{"formula": "Ga₂Al₂B₂As₅P", "sg": "C2, monoclinic", "xc": "PET-OMAD-S (machine-learned potential)", "formation energy [eV per atom]": -0.1}
{"formula": "Au3Ag3In2", "sg": "P3m1", "xc": "PET-OMat-S (machine-learned potential)", "formation energy [eV per atom]": 0.0}
{"formula": "V₃S₄", "sg": "C2/m, monoclinic", "xc": "BLYP", "formation energy [eV per atom]": -1.0}
{"formula": "InSn₅", "sg": "Cmmm, orthorhombic", "xc": "BEEF-vdW", "formation energy [eV per atom]": 0.1}
{"formula": "BaNbP₂O₈", "sg": "P3̄m1, trigonal", "xc": "HSE06", "formation energy [eV per atom]": -2.6}
{"formula": "LaIrIn₄", "sg": "Pmma, orthorhombic", "xc": "r2SCAN+SOC", "remark": "doubtful: it includes the strain energy of another functional's geometry", "formation energy [eV per atom]": -0.5}
{"formula": "AlV₃O₆", "sg": "Cm, monoclinic", "xc": "r²SCAN", "formation energy [eV per atom]": -2.8}
{"formula": "Hf₂GaC", "sg": "P6₃/mmc, hexagonal", "xc": "r2SCAN+SOC", "remark": "doubtful: it includes the strain energy of another functional's geometry", "formation energy [eV per atom]": -0.9}
{"formula": "CaLaIrCu", "sg": "Amm2, orthorhombic", "xc": "BEEF-vdW", "remark": "doubtful: it includes the strain energy of another functional's geometry", "formation energy [eV per atom]": -0.4}
{"formula": "Sc₄In₃AlN₈", "sg": "R3m, rhombohedral", "xc": "SCAN+rVV10", "remark": "doubtful: it includes the strain energy of another functional's geometry", "formation energy [eV per atom]": -1.3}
{"formula": "Hf₃Zr₃RuS", "sg": "P1, triclinic", "xc": "HSE06", "remark": "doubtful: it includes the strain energy of another functional's geometry", "formation energy [eV per atom]": -0.5}
{"formula": "Mg4LaIr2", "sg": "P42/mnm", "xc": "HSE06", "remark": "doubtful: it includes the strain energy of another functional's geometry", "formation energy [eV per atom]": -0.5}
{"formula": "Sc₅PtIn₄", "sg": "P4/mmm, tetragonal", "xc": "r²SCAN", "formation energy [eV per atom]": -0.7}
{"formula": "Ti₂Ta₂Nb₂C₃", "sg": "C2/m, monoclinic", "xc": "PBEsol", "formation energy [eV per atom]": -0.6}
{"formula": "Cd₂HgS₃", "sg": "Cmc2₁, orthorhombic", "xc": "SevenNet-0+D3(BJ) (machine-learned potential)", "formation energy [eV per atom]": -0.5}
{"formula": "AgCuAlInTe₄", "sg": "I4̄, tetragonal", "xc": "LDA", "formation energy [eV per atom]": -0.3}
{"formula": "Mn₃Rh₂Se₈", "sg": "C2/m, monoclinic", "xc": "HSE06", "remark": "not the ground state", "formation energy [eV per atom]": -0.6}
{"formula": "MgHg₂Se₃", "sg": "Imm2, orthorhombic", "xc": "r²SCAN", "formation energy [eV per atom]": -0.6}
{"formula": "Nb₃VMo₂Al₂", "sg": "C2, monoclinic", "xc": "r²SCAN", "formation energy [eV per atom]": -0.2}
{"formula": "Sb4TeSe3Br4", "sg": "P3m1", "xc": "r2SCAN+D3(BJ)", "formation energy [eV per atom]": -0.5}
{"formula": "Hf₂MoTi₂S₅Se₅", "sg": "Cm, monoclinic", "xc": "BEEF-vdW", "remark": "doubtful: it includes the strain energy of another functional's geometry", "formation energy [eV per atom]": -1.1}
{"formula": "AlBiSe", "sg": "P2₁/m, monoclinic", "xc": "LDA", "remark": "doubtful: it includes the strain energy of another functional's geometry", "formation energy [eV per atom]": -0.4}
{"formula": "Co₂NiAl", "sg": "I4̄m2, tetragonal", "xc": "r²SCAN", "remark": "doubtful: it includes the strain energy of another functional's geometry", "formation energy [eV per atom]": -0.2}
{"formula": "IrAu₂Zn₅", "sg": "I4/mmm, tetragonal", "xc": "PBEsol", "formation energy [eV per atom]": -0.2}